Simulation summary

NbTe2 (Fmm2)
functional: r2SCAN+rVV10
remark: elastically unstable
calculated density: 6.86 g/cc
measured: NbTe2 (hexagonal): density = 7.6 g/cm³ (298 K)

monoclinic CsMnHP3O10 (#5)
functional: r2SCAN+U
calculated density: 3.13 g/cc

tetragonal La2Ir4BiSb3 (lanthanum iridium bismuth antimonide) (#115)
functional: r²SCAN
calculated density: 12 g/cc

cubic MoP2O7 (#205)
functional: r2SCAN+U
calculated density: 3.16 g/cc

monoclinic Y2CrN4 (yttrium chromium nitride) (#11)
functional: r²SCAN
remark: elastically unstable
calculated density: 5.09 g/cc

cubic Np3Se4 (neptunium selenide) (#220)
functional: r²SCAN
calculated density: 9.72 g/cc

trigonal Nb2VSe2S4 (#156)
functional: r2SCAN+rVV10
calculated density: 4.68 g/cc

orthorhombic Y6CoAl2 intermetallic (#44)
functional: r²SCAN
calculated density: 4.51 g/cc

rhombohedral In4Sn2Bi intermetallic (#166)
functional: r²SCAN
calculated density: 7.77 g/cc

trigonal SrMnF6 (strontium manganese fluoride) (#163)
functional: r2SCAN+U
calculated density: 3.68 g/cc
measured: SrMnF6 (BaGeF6 type, R-3m): density = 4.43 g/cm³ (powder, X-ray density)

BaIrAl3 (Imma)
functional: r²SCAN
calculated density: 6.13 g/cc

orthorhombic Ba4MnTaO8 (barium manganese tantalum oxide) (#65)
functional: r2SCAN+U
remark: elastically unstable
calculated density: 6.82 g/cc

cubic Ti6IrGa intermetallic (#200)
functional: r²SCAN
calculated density: 7.14 g/cc

orthorhombic Ba4CoTa10O30 (barium cobalt tantalum oxide) (#44)
functional: r2SCAN+U
calculated density: 7.96 g/cc

monoclinic MgMn2Fe2(PO4)4 (#6)
functional: r2SCAN+U
calculated density: 3.52 g/cc

tetragonal Cu4Au5Al intermetallic (#123)
functional: r²SCAN
calculated density: 14.2 g/cc

tetragonal Cu2MnF8 (copper manganese fluoride) (#121)
functional: r2SCAN+U
calculated density: 4.85 g/cc

InTe2 (Cmcm)
functional: r2SCAN+rVV10
remark: elastically unstable
calculated density: 6.65 g/cc

orthorhombic Sc6NiRh2 intermetallic (#69)
functional: r²SCAN
calculated density: 5.14 g/cc

SrAu5Ga (I-4m2)
functional: r²SCAN
calculated density: 13.7 g/cc

Ba3Ta2O7 (Cmmm)
functional: r2SCAN+rVV10
remark: elastically unstable
calculated density: 6.70 g/cc

tetragonal Ba2Au4InSn3 intermetallic (#115)
functional: r²SCAN
calculated density: 9.69 g/cc

monoclinic RbBiBr4 (rubidium bismuth bromide) (#15)
functional: r2SCAN+rVV10
calculated density: 4.32 g/cc

tetragonal Ba2In3Al5 intermetallic (#115)
functional: r²SCAN
calculated density: 4.82 g/cc

rhombohedral Ba2PtGaO6 (barium platinum gallium oxide) (#166)
functional: r²SCAN
calculated density: 7.75 g/cc

orthorhombic BiMg2MnO6 (bismuth magnesium manganese oxide) (#63)
functional: r2SCAN+U
calculated density: 5.20 g/cc

rhombohedral Sr13Y6F43 (strontium yttrium fluoride) (#146)
functional: r²SCAN
calculated density: 4.69 g/cc

rhombohedral LaCuF6 (lanthanum copper fluoride) (#166)
functional: r²SCAN
calculated density: 5.49 g/cc

orthorhombic IrIn2 intermetallic (#70)
functional: r²SCAN
calculated density: 11.7 g/cc

Y2Co17H3 (R-3m)
functional: r²SCAN
calculated density: 8.11 g/cc

tetragonal Ba3AlO5 (barium aluminum oxide) (#140)
functional: r²SCAN
calculated density: 5.66 g/cc

orthorhombic Pr3Sn5 intermetallic (#63)
functional: r²SCAN
calculated density: 7.42 g/cc